First-principles data

Formula & Space group & Method & Magnetic moment [μ_B/atom] \\
\hline
tetragonal FrK₂CrO₄ & I4̄2m & r2SCAN & 0.12 \\